First-principles data

[PBEsol] YCu2Al3 (space group P6/mmm): bulk resistivity at room temperature = 17.3 μΩ cm
[PBEsol] MgPdAgIn (space group F-43m): bulk resistivity at room temperature = 6.4 μΩ cm
[r2SCAN] ordered LaPtSb0.5P0.5 (space group P3m1): bulk resistivity at room temperature = 68.1 μΩ cm
[r2SCAN] HfNiP (space group P63/mmc): bulk resistivity at room temperature = 30.1 μΩ cm